Calculations on an O atom (neighbours Ga at 1.88 Å (which has 4 O), Ga at 1.94 Å (4 O), Zn at 2.18 Å (4 O), In at 2.31 Å (5 O); 2.68 Å from the defect) at an O vacancy (charge +2; the missing O was bonded to 1 In, 2 Ga and 1 Zn; nearest metals In at 2.2 Å, Zn at 2.4 Å, Ga at 2.5 Å, Ga at 2.8 Å and In at 3.1 Å) in amorphous InGaZnO4 (cooled at 3 K/ps) with r²SCAN ΔSCF (remark: not checked against measurements; a learned potential made the glass; without the cell's charged background, about 0.2 eV higher per unit of positive charge) yield an O 1s core-level shift (CLS) from the mean O binding energy in the pristine film of 0.52 eV.

With PBEsol ΔSCF on r²SCAN+rVV10 geometries, we obtain for an O atom (in C9H17HfN2O3; bonded to C and O) of the adsorbed product of the step O-Hf(C5H5)(NMe2)2* + O3 → O-Hf(NMe2)2(C5H5O3)* (earlier: HfCp(NMe2)3 binds at O-H and loses NMe2 as HNMe2) on α-cristobalite SiO2(101) surface with 4.9 single silanol groups per nm² (surface coverage 0.61 nm⁻²) (remark: not checked against measurements; the product may have lower forms; less sure, as electrons probably drifted into a level that the hole pulls down) a ΔEB(O 1s) relative to O-bound O in O3 gas of -2.85 eV.

Calculations on Sb on Al's site in α-Al2O3 (R-3c) (charge 0, atom: O with 3 Al at 1.81 to 1.91 Å, 1 Sb at 2.12 Å and 1 O at 2.32 Å, 2.1 Å from the defect) with HSE06 ΔSCF on r²SCAN geometries (remark: such values missed their lab check) yield a change in oxygen 1s binding energy from its perfect-crystal value of -0.67 eV.

With HSE06 ΔSCF on r²SCAN+rVV10 geometries, we obtain for an O atom (bonded to C and Al, and to Hf of the surface) of intact adsorbed AlMe2(OiPr) on am-HfO2 with a surface OH concentration of 6.7 per nm² (surface coverage 0.84 nm⁻²) (remark: not checked against measurements; one small patch, and a learned potential made the glass) a ΔEB(O 1s) relative to gas-phase Al(CH3)2(OiPr) (O bonded to C and Al) of -0.88 eV.

Calculations on an O atom (in C13H17HfO; bonded to C and Hf) of the adsorbed product of the step Si-H* + Hf(MeCp)2Me(OMe) → Si-Hf(MeCp)2(OMe)* + CH4 on H/Si(100)-(2×1) (1 ML, one H per dimer atom) (surface coverage 0.85 nm⁻²) with HSE06 ΔSCF on r²SCAN+rVV10 geometries (remark: not checked against measurements; the product may have lower forms) yield a core-level O 1s binding-energy shift (relative to O bonded to C and Hf in gaseous Hf(MeCp)2Me(OMe)) of -0.24 eV.